{"formula": "cubic NbS₂", "sg": "#205", "xc": "r2SCAN+D3(BJ)", "density of states N(E) averaged over approximately EF ± 0.4 eV [states/eV per atom]": 0.927, "E − E(R3m) [meV per atom]": 394.1}
{"formula": "Cu3IrGa8", "sg": "Pm-3m", "xc": "DFT (r2SCAN)", "remark": "doubtful", "density of states N(E) averaged over approximately EF ± 0.4 eV [states/eV per atom]": 0.367}
{"formula": "Ti2NbVO8", "sg": "P2/m", "xc": "AM05", "density of states N(E) averaged over approximately EF ± 0.4 eV [states/eV per atom]": 0.319, "spin polarization P close to the Fermi level [%]": 81.41, "largest local magnetic moment (spin contribution) [μ_B]": 1.589}
{"formula": "Mn4FeCoAl6", "sg": "Amm2", "xc": "DFT (r2SCAN)", "remark": "doubtful", "density of states N(E) averaged over approximately EF ± 0.4 eV [states/eV per atom]": 0.631, "spin polarization P close to the Fermi level [%]": -27.74, "largest local magnetic moment (spin contribution) [μ_B]": 2.816}
{"formula": "orthorhombic In₃AuAl₂Sb₆", "sg": "#25", "xc": "BLYP", "density of states N(E) averaged over approximately EF ± 0.4 eV [states/eV per atom]": 0.369}
{"formula": "SrCa3V2O8", "sg": "Amm2", "xc": "DFT (PBEsol)", "density of states N(E) averaged over approximately EF ± 0.4 eV [states/eV per atom]": 0.290, "spin polarization P close to the Fermi level [%]": 64.17, "largest local magnetic moment (spin contribution) [μ_B]": 0.701}
{"formula": "AsO2", "sg": "Pmna", "case": "at 4.5 GPa", "xc": "HSE06+D3(BJ)", "density of states N(E) averaged over approximately EF ± 0.4 eV [states/eV per atom]": 0.008}
{"formula": "Ir2Rh4Al3Ga3", "sg": "Pmmm", "case": "+2.4% uniaxial strain along [100]", "xc": "HSE12", "remark": "doubtful: the average over energy may be far from the value at the Fermi level itself, and can even change the other way", "density of states N(E) averaged over approximately EF ± 0.4 eV [states/eV per atom]": 0.210}
{"formula": "hexagonal Nb₃AlN₂", "sg": "#194", "case": "(0001) in-plane biaxial strain of -1%", "xc": "SCAN+rVV10", "density of states N(E) averaged over approximately EF ± 0.4 eV [states/eV per atom]": 0.600}
{"formula": "rhombohedral HfZr₆N₇", "sg": "#166", "case": "at 3 GPa", "xc": "DFT (PBEsol)", "density of states N(E) averaged over approximately EF ± 0.4 eV [states/eV per atom]": 0.321}
{"formula": "trigonal ZrSn₃S₇Te", "sg": "#156", "case": "+1.6% axial strain along [1-100] at fixed cross-section", "xc": "r2SCAN+rVV10", "density of states N(E) averaged over approximately EF ± 0.4 eV [states/eV per atom]": 0.153, "strain energy [meV per atom]": 2.062, "stress along the uniaxial loading direction (positive for tension) [GPa]": 1.824}
{"formula": "monoclinic CoRuCu₁₆", "sg": "#12", "xc": "hybrid DFT (HSE06)", "density of states N(E) averaged over approximately EF ± 0.4 eV [states/eV per atom]": 0.267, "spin polarization P close to the Fermi level [%]": -13.58, "largest local magnetic moment (spin contribution) [μ_B]": 1.948}